Relaxed structures from a DFT study of Hf on Ge's site at the 90° Shockley partial in Ge (Fd-3m)

They can include metastable forms and reference structures, such as a clean host or a free molecule. Learned potentials proposed many of the starting structures, and made any amorphous part.

The defect in the dipole's cell (Ge575Hf, charge +2), relaxed in r2SCAN:
576
Lattice="19.6782 -19.7375 0.0104 21.9969 19.7375 -0.0297 0 0 16.0607" pbc="T T T"
Ge 22.783 -16.019 0.006
Ge 22.689 -13.557 0.006
Ge 18.039 -12.747 0.003
Ge 24.971 -12.694 0.008
Ge 11.005 -10.312 0.005
Ge 18.014 -10.277 0.005
Ge 24.946 -10.248 0.009
Ge 20.337 -9.457 0.007
Ge 20.371 -6.992 0.014
Ge 27.274 -6.991 0.012
Ge 15.731 -6.166 0.003
Ge 22.694 -6.168 0.015
Ge 29.578 -6.191 0.036
Ge 8.621 -6.144 0.002
Ge 15.835 -3.694 0.009
Ge 22.803 -3.706 0.023
Ge 3.837 -2.876 0.008
Ge 18.207 -2.885 0.013
Ge 25.132 -2.882 0.024
Ge 18.523 -0.431 0.021
Ge 25.349 -0.422 0.032
Ge 1.126 0.414 0.007
Ge 20.856 0.414 0.01
Ge 7.673 2.921 -0.006
Ge 21.155 2.869 0.013
Ge 28.159 2.862 0.013
Ge 14.362 3.018 0.023
Ge 30.611 3.532 -0.007
Ge 23.499 3.703 0.014
Ge 16.666 3.757 0.012
Ge 30.643 6.051 -0.006
Ge 16.73 6.194 0.012
Ge 23.617 6.168 0.006
Ge 19.034 7.001 0.004
Ge 25.957 6.976 0.006
Ge 25.992 9.448 -0.005
Ge 12.163 9.461 -0.007
Ge 19.058 9.453 -0.001
Ge 14.472 10.235 0.025
Ge 21.361 10.28 -0.009
Ge 28.325 10.26 0
Ge 21.325 12.741 -0.02
Ge 28.3 12.74 -0.014
Ge 23.631 13.565 -0.021
Ge 29.63 -3.745 0.057
Ge 31.937 -2.994 0.129
Ge 3.492 -0.41 0.068
Ge 27.661 0.439 0.1
Ge 7.952 0.45 0.068
Ge 14.453 12.664 0.055
Ge 13.929 0.64 0.282
Ge 32.435 -0.622 0.566
Ge 11.606 0.648 1.308
Ge 34.745 -0.624 1.665
Ge 11.043 3.001 1.846
Ge 12.203 -6.087 1.94
Ge 12.239 -3.581 1.876
Ge 39.345 0.412 1.931
Ge 8.718 7.067 1.943
Ge 17.03 -16.858 1.993
Ge 19.329 -16.021 2.006
Ge 19.224 -13.56 2.007
Ge 26.122 -13.523 2
Ge 14.495 -12.804 2.003
Ge 21.529 -12.737 2.01
Ge 14.498 -10.306 2.002
Ge 21.497 -10.275 2.012
Ge 28.379 -10.246 1.99
Ge 16.836 -9.47 2.015
Ge 30.694 -9.494 2.01
Ge 9.843 -9.441 2.014
Ge 23.802 -9.442 2.017
Ge 30.691 -7.074 2.021
Ge 16.874 -6.989 2.023
Ge 23.832 -6.987 2.022
Ge 9.85 -6.93 2.005
Ge 19.217 -6.176 2.024
Ge 26.142 -6.17 2.018
Ge 5.042 -3.685 2.022
Ge 19.327 -3.706 2.035
Ge 26.236 -3.715 2.032
Ge 35.219 -3.006 1.979
Ge 21.673 -2.879 2.031
Ge 7.364 -2.825 2.036
Ge 14.682 -2.819 1.995
Ge 21.912 -0.416 2.046
Ge 24.249 0.427 2.035
Ge 4.262 2.89 2.006
Ge 17.724 2.872 2.024
Ge 24.638 2.875 2.027
Ge 34.16 3.517 1.969
Ge 20.044 3.699 2.023
Ge 27.024 3.685 2.039
Ge 6.51 3.769 1.978
Ge 13.275 3.896 2.003
Ge 34.151 6.041 1.974
Ge 20.155 6.16 2.013
Ge 27.122 6.156 2.02
Ge 13.303 6.303 2.017
Ge 29.494 6.912 2.02
Ge 15.618 7.022 2.02
Ge 22.473 6.993 2.012
Ge 15.623 9.449 2.027
Ge 29.514 9.421 2.003
Ge 22.511 9.458 2.002
Ge 17.915 10.274 2.006
Ge 24.831 10.281 2
Ge 17.877 12.722 1.994
Ge 24.806 12.75 1.991
Ge 20.165 13.555 1.988
Ge 27.126 13.582 1.992
Ge 20.057 16.01 1.968
Ge 22.338 16.848 1.974
Ge 22.001 19.311 1.969
Ge 32.985 -6.293 2.09
Ge 32.966 -3.871 2.132
Ge 28.545 -2.913 2.066
Ge 15.18 -0.386 2.095
Ge 28.766 -0.448 2.056
Ge 4.67 0.435 2.075
Ge 17.496 0.414 2.054
Ge 31.698 2.745 2.083
Ge 7.084 -0.354 2.191
Ge 31.087 0.332 2.358
Ge 11.744 -0.357 3.61
Ge 35.77 0.351 3.754
Ge 11.136 -2.767 3.91
Ge 38.178 -0.437 3.894
Ge 35.483 2.82 3.946
Ge 9.889 3.854 3.867
Ge 9.873 6.279 3.928
Ge 20.504 -16.85 4.013
Ge 22.788 -16.013 4.022
Ge 15.721 -13.585 4.005
Ge 22.684 -13.558 4.019
Ge 18.042 -12.754 4.013
Ge 24.975 -12.73 4.018
Ge 11.009 -10.306 4.017
Ge 18.018 -10.284 4.017
Ge 24.937 -10.282 4.02
Ge 20.339 -9.463 4.02
Ge 27.232 -9.467 4.006
Ge 13.336 -9.433 4.001
Ge 20.377 -6.998 4.026
Ge 27.237 -7.037 4.022
Ge 13.354 -6.928 3.983
Ge 29.547 -6.306 4.024
Ge 22.696 -6.167 4.028
Ge 8.691 -6.056 4.022
Ge 15.715 -6.135 4.029
Ge 29.575 -3.899 4.046
Ge 36.337 -3.769 4.009
Ge 15.792 -3.653 4.043
Ge 22.804 -3.707 4.034
Ge 8.677 -3.533 4.017
Ge 3.812 -2.885 4.018
Ge 18.185 -2.869 4.045
Ge 25.124 -2.881 4.033
Ge 3.47 -0.42 4.02
Ge 25.346 -0.422 4.034
Ge 1.14 0.422 3.983
Ge 27.661 0.389 4.036
Ge 14.296 2.908 3.989
Ge 21.16 2.874 4.037
Ge 7.621 3.02 4.013
Ge 16.612 3.698 4.026
Ge 23.504 3.708 4.033
Ge 37.805 3.682 3.965
Ge 16.71 6.15 4.022
Ge 23.624 6.177 4.022
Ge 32.999 6.921 3.993
Ge 19.017 6.976 4.018
Ge 25.964 6.998 4.021
Ge 12.164 7.07 4.021
Ge 19.051 9.431 4.007
Ge 12.158 9.49 4.027
Ge 26.007 9.475 4.009
Ge 14.477 10.234 4.038
Ge 21.352 10.268 4.009
Ge 28.348 10.298 4
Ge 21.32 12.73 3.995
Ge 28.347 12.795 3.994
Ge 16.73 13.522 4.008
Ge 23.623 13.555 3.995
Ge 23.513 16.016 3.981
Ge 18.907 16.846 3.973
Ge 18.485 -0.413 4.117
Ge 14.036 0.445 4.074
Ge 20.844 0.418 4.085
Ge 28.163 2.823 4.059
Ge 30.608 3.575 4.119
Ge 30.645 6.081 4.064
Ge 14.461 12.658 4.061
Ge 31.812 -3.017 4.151
Ge 8.049 0.631 4.295
Ge 31.25 -0.662 4.661
Ge 10.359 0.638 5.341
Ge 28.962 -0.645 5.806
Ge 34.929 -0.446 5.883
Ge 39.352 0.409 5.906
Ge 10.923 2.981 5.875
Ge 17.013 -16.863 6.008
Ge 19.318 -16.03 6.021
Ge 19.218 -13.566 6.025
Ge 26.12 -13.508 6.04
Ge 14.553 -12.743 6.014
Ge 21.524 -12.744 6.028
Ge 14.528 -10.263 6.007
Ge 21.49 -10.283 6.031
Ge 28.387 -10.255 6.008
Ge 23.795 -9.458 6.027
Ge 30.689 -9.46 6.044
Ge 9.843 -9.441 6.026
Ge 16.86 -9.449 6.023
Ge 16.894 -6.978 6.026
Ge 23.82 -7.006 6.036
Ge 9.85 -6.936 6.027
Ge 19.235 -6.169 6.033
Ge 26.125 -6.202 6.03
Ge 12.197 -6.092 6.006
Ge 26.193 -3.762 6.042
Ge 5.023 -3.706 6.017
Ge 19.35 -3.706 6.041
Ge 12.225 -3.589 5.985
Ge 28.496 -3.019 6.034
Ge 21.698 -2.873 6.046
Ge 35.184 -2.92 5.996
Ge 7.327 -2.82 6.013
Ge 4.265 2.902 6.021
Ge 17.706 2.868 6.042
Ge 24.642 2.881 6.044
Ge 13.233 3.743 6.006
Ge 20.035 3.696 6.039
Ge 27.013 3.693 6.043
Ge 34.319 3.665 5.994
Ge 6.519 3.792 6.041
Ge 34.231 6.142 5.996
Ge 13.269 6.19 6.015
Ge 20.15 6.16 6.03
Ge 27.116 6.165 6.032
Ge 8.732 7.047 5.963
Ge 15.584 6.968 6.027
Ge 22.471 6.987 6.028
Ge 29.468 6.977 6.034
Ge 15.611 9.404 6.03
Ge 22.509 9.453 6.018
Ge 29.503 9.462 6.016
Ge 17.908 10.239 6.012
Ge 24.829 10.274 6.017
Ge 17.886 12.686 5.996
Ge 24.799 12.742 6.004
Ge 20.165 13.553 5.999
Ge 27.119 13.564 6.001
Ge 20.071 16.015 5.981
Ge 22.353 16.852 5.988
Ge 22.038 19.321 5.959
Ge 30.688 -7.037 6.052
Ge 32.993 -6.274 6.071
Ge 32.968 -3.849 6.111
Ge 14.636 -2.818 6.074
Ge 6.801 -0.382 6.123
Ge 21.995 -0.419 6.07
Ge 4.496 0.431 6.056
Ge 17.313 0.424 6.122
Ge 24.333 0.425 6.066
Ge 31.994 2.803 6.097
Ge 14.89 -0.349 6.217
Ge 32.654 0.389 6.327
Ge 10.228 -0.389 7.621
Ge 10.859 -2.802 7.916
Ge 27.997 0.368 7.912
Ge 36.05 0.379 7.878
Ge 9.89 3.841 7.915
Ge 20.497 -16.853 8.033
Ge 22.783 -16.019 8.038
Ge 15.733 -13.563 8.028
Ge 22.69 -13.556 8.037
Ge 18.051 -12.737 8.035
Ge 24.972 -12.693 8.039
Ge 11.014 -10.289 8.035
Ge 18.022 -10.267 8.037
Ge 24.948 -10.247 8.039
Ge 13.35 -9.452 8.017
Ge 20.345 -9.45 8.039
Ge 27.251 -9.431 8.017
Ge 13.383 -6.964 7.998
Ge 20.382 -6.983 8.047
Ge 27.276 -6.989 8.036
Ge 15.736 -6.159 8.035
Ge 22.708 -6.159 8.046
Ge 8.621 -6.143 8.033
Ge 36.35 -3.803 7.968
Ge 8.535 -3.665 8.024
Ge 15.839 -3.689 8.041
Ge 3.838 -2.876 8.04
Ge 18.212 -2.881 8.046
Ge 25.558 -0.423 8.011
Ge 38.351 -0.435 7.951
Ge 1.124 0.414 8.045
Ge 28.23 2.841 8.011
Ge 35.527 2.82 8.002
Ge 7.671 2.921 8.025
Ge 21.16 2.871 8.048
Ge 30.637 3.623 8.024
Ge 23.505 3.703 8.05
Ge 37.828 3.706 8.002
Ge 16.662 3.759 8.044
Ge 30.656 6.115 8.018
Ge 16.728 6.195 8.041
Ge 23.618 6.168 8.039
Ge 9.865 6.265 7.972
Ge 33.007 6.946 8.001
Ge 12.164 7.042 8.019
Ge 19.032 7.004 8.035
Ge 25.958 6.977 8.041
Ge 25.992 9.449 8.029
Ge 12.16 9.467 8.027
Ge 19.058 9.454 8.028
Ge 14.479 10.215 8.033
Ge 21.36 10.283 8.023
Ge 28.324 10.265 8.03
Ge 14.467 12.637 8.038
Ge 21.326 12.743 8.011
Ge 28.299 12.744 8.017
Ge 16.742 13.496 7.992
Ge 23.631 13.568 8.012
Ge 23.529 16.031 8.004
Ge 18.917 16.833 7.985
Ge 29.583 -6.19 8.058
Ge 22.824 -3.694 8.058
Ge 29.633 -3.745 8.073
Ge 25.161 -2.868 8.052
Ge 3.491 -0.41 8.102
Ge 18.532 -0.427 8.061
Ge 7.948 0.45 8.098
Ge 20.87 0.415 8.055
Ge 14.358 3.018 8.054
Ge 31.945 -3 8.157
Ge 13.922 0.641 8.315
Ge 32.509 -0.639 8.569
Ge 11.601 0.649 9.341
Ge 34.795 -0.651 9.689
Ge 12.238 -3.579 9.907
Ge 11.041 3.002 9.877
Ge 17.034 -16.857 10.035
Ge 19.332 -16.018 10.042
Ge 19.227 -13.556 10.041
Ge 26.123 -13.521 10.032
Ge 14.511 -12.785 10.035
Ge 21.533 -12.732 10.043
Ge 14.507 -10.291 10.033
Ge 21.504 -10.269 10.045
Ge 28.379 -10.243 10.021
Ge 16.844 -9.46 10.047
Ge 30.689 -9.482 10.049
Ge 9.845 -9.437 10.047
Ge 23.81 -9.434 10.048
Ge 9.851 -6.927 10.036
Ge 26.162 -6.158 10.048
Ge 12.204 -6.085 9.971
Ge 35.25 -3.038 9.991
Ge 14.681 -2.818 10.024
Ge 24.381 0.411 10.02
Ge 39.355 0.414 9.997
Ge 4.262 2.891 10.039
Ge 24.671 2.868 10.044
Ge 27.062 3.647 10.045
Ge 34.198 3.564 10
Ge 6.51 3.771 10.01
Ge 13.272 3.896 10.034
Ge 27.138 6.133 10.037
Ge 34.172 6.075 10.005
Ge 20.153 6.164 10.044
Ge 13.302 6.303 10.047
Ge 15.616 7.024 10.049
Ge 22.471 6.995 10.042
Ge 8.717 7.069 9.976
Ge 29.514 9.431 10.034
Ge 22.509 9.46 10.034
Ge 17.915 10.274 10.034
Ge 24.83 10.282 10.031
Ge 17.876 12.72 10.022
Ge 24.805 12.751 10.023
Ge 20.164 13.555 10.019
Ge 27.126 13.581 10.025
Ge 20.057 16.01 10.003
Ge 22.339 16.849 10.009
Ge 22.008 19.313 10.016
Ge 30.694 -7.056 10.052
Ge 16.881 -6.98 10.055
Ge 23.846 -6.977 10.054
Ge 33.016 -6.371 10.078
Ge 19.226 -6.169 10.055
Ge 33.025 -3.978 10.09
Ge 5.04 -3.686 10.055
Ge 19.337 -3.699 10.065
Ge 26.258 -3.7 10.069
Ge 21.687 -2.872 10.059
Ge 28.586 -2.894 10.101
Ge 7.363 -2.826 10.068
Ge 15.177 -0.385 10.124
Ge 21.995 -0.416 10.055
Ge 28.92 -0.418 10.06
Ge 4.669 0.436 10.109
Ge 17.49 0.419 10.083
Ge 31.752 2.849 10.077
Ge 17.722 2.877 10.055
Ge 20.042 3.703 10.053
Ge 29.498 6.927 10.054
Ge 15.622 9.451 10.052
Ge 7.083 -0.354 10.223
Ge 31.413 0.433 10.408
Ge 11.742 -0.358 11.641
Ge 35.709 0.319 11.828
Ge 11.135 -2.767 11.941
Ge 38.141 -0.441 11.94
Ge 9.889 3.855 11.898
Ge 20.508 -16.846 12.049
Ge 15.715 -13.593 12.039
Ge 18.037 -12.757 12.046
Ge 24.983 -12.715 12.049
Ge 11.01 -10.306 12.049
Ge 18.017 -10.286 12.049
Ge 13.336 -9.432 12.033
Ge 27.253 -9.437 12.038
Ge 13.355 -6.927 12.014
Ge 36.336 -3.78 12.048
Ge 8.676 -3.535 12.049
Ge 1.145 0.425 12.026
Ge 35.465 2.799 11.991
Ge 14.295 2.907 12.018
Ge 7.621 3.02 12.044
Ge 23.515 3.701 12.046
Ge 37.788 3.672 12
Ge 23.629 6.171 12.044
Ge 9.873 6.279 11.959
Ge 32.998 6.922 12.027
Ge 19.015 6.979 12.049
Ge 25.972 6.984 12.038
Ge 19.047 9.434 12.04
Ge 26.011 9.464 12.033
Ge 21.35 10.269 12.04
Ge 28.349 10.294 12.036
Ge 21.315 12.731 12.029
Ge 28.347 12.792 12.028
Ge 16.733 13.515 12.039
Ge 23.619 13.555 12.027
Ge 23.508 16.015 12.017
Ge 18.902 16.846 12.006
Ge 22.792 -16.006 12.055
Ge 22.691 -13.548 12.051
Ge 24.953 -10.261 12.052
Ge 20.34 -9.463 12.051
Ge 20.381 -6.997 12.057
Ge 27.268 -6.992 12.058
Ge 22.702 -6.166 12.059
Ge 29.591 -6.246 12.08
Ge 8.69 -6.057 12.055
Ge 15.716 -6.134 12.059
Ge 29.682 -3.804 12.11
Ge 15.793 -3.651 12.071
Ge 22.808 -3.705 12.065
Ge 32.088 -3.004 12.097
Ge 3.809 -2.886 12.052
Ge 18.186 -2.867 12.071
Ge 25.134 -2.882 12.066
Ge 3.473 -0.42 12.057
Ge 18.5 -0.412 12.129
Ge 25.413 -0.433 12.065
Ge 14.034 0.444 12.103
Ge 20.868 0.415 12.08
Ge 27.756 0.368 12.109
Ge 28.198 2.821 12.084
Ge 21.168 2.873 12.057
Ge 16.609 3.705 12.056
Ge 30.646 6.082 12.09
Ge 16.706 6.159 12.056
Ge 12.163 7.07 12.052
Ge 12.159 9.49 12.058
Ge 14.48 10.227 12.07
Ge 14.466 12.646 12.094
Ge 30.634 3.581 12.151
Ge 8.05 0.631 12.325
Hf 30.475 -0.994 12.385
Ge 10.36 0.639 13.372
Ge 34.717 -0.482 13.913
Ge 39.331 0.402 13.941
Ge 10.924 2.981 13.905
Ge 17.003 -16.868 14.041
Ge 14.526 -12.77 14.045
Ge 14.515 -10.284 14.037
Ge 28.386 -10.255 14.04
Ge 12.196 -6.095 14.037
Ge 5.024 -3.707 14.049
Ge 12.226 -3.591 14.015
Ge 35.183 -2.923 14.033
Ge 7.327 -2.821 14.044
Ge 34.25 3.602 14.027
Ge 13.235 3.741 14.035
Ge 34.201 6.093 14.027
Ge 13.271 6.188 14.044
Ge 8.733 7.048 13.993
Ge 22.509 9.449 14.045
Ge 17.906 10.242 14.048
Ge 24.831 10.267 14.042
Ge 17.878 12.688 14.037
Ge 24.8 12.737 14.032
Ge 20.158 13.554 14.033
Ge 27.119 13.562 14.033
Ge 20.058 16.016 14.019
Ge 22.343 16.852 14.022
Ge 22.024 19.32 13.993
Ge 19.31 -16.032 14.053
Ge 19.216 -13.568 14.056
Ge 26.121 -13.506 14.071
Ge 21.524 -12.742 14.059
Ge 21.494 -10.279 14.062
Ge 16.849 -9.461 14.053
Ge 30.687 -9.462 14.071
Ge 9.842 -9.447 14.058
Ge 23.8 -9.449 14.058
Ge 16.887 -6.987 14.055
Ge 23.829 -6.995 14.068
Ge 30.697 -7.037 14.103
Ge 9.849 -6.941 14.058
Ge 33.004 -6.303 14.118
Ge 19.229 -6.175 14.061
Ge 26.14 -6.182 14.068
Ge 19.342 -3.71 14.066
Ge 26.216 -3.738 14.07
Ge 21.688 -2.877 14.071
Ge 28.514 -2.915 14.108
Ge 14.636 -2.818 14.103
Ge 21.982 -0.421 14.076
Ge 4.503 0.433 14.088
Ge 17.32 0.424 14.139
Ge 24.311 0.43 14.064
Ge 31.938 2.651 14.108
Ge 4.268 2.903 14.052
Ge 17.709 2.869 14.067
Ge 24.637 2.883 14.065
Ge 20.039 3.694 14.06
Ge 27.008 3.688 14.06
Ge 6.521 3.794 14.072
Ge 20.151 6.159 14.057
Ge 27.117 6.16 14.056
Ge 15.582 6.978 14.064
Ge 22.474 6.983 14.052
Ge 29.472 6.957 14.071
Ge 15.606 9.417 14.076
Ge 29.504 9.448 14.052
Ge 32.983 -3.895 14.158
Ge 6.805 -0.382 14.154
Ge 14.895 -0.35 14.241
Ge 32.276 0.126 14.198
Ge 28.835 -0.444 14.275
Ge 10.231 -0.39 15.651
Ge 10.86 -2.803 15.946
Ge 35.955 0.351 15.858
Ge 9.892 3.842 15.945
Ge 13.34 -9.466 16.046
Ge 27.249 -9.433 16.048
Ge 13.378 -6.974 16.028
Ge 36.327 -3.795 16.021
Ge 38.283 -0.438 15.965
Ge 35.494 2.795 16.024
Ge 37.8 3.69 16.03
Ge 9.866 6.265 16.002
Ge 32.986 6.915 16.032
Ge 12.167 7.038 16.045
Ge 16.733 13.505 16.035
Ge 23.528 16.029 16.031
Ge 18.898 16.835 16.022
Ge 20.497 -16.854 16.06
Ge 15.719 -13.578 16.056
Ge 8.537 -3.667 16.053
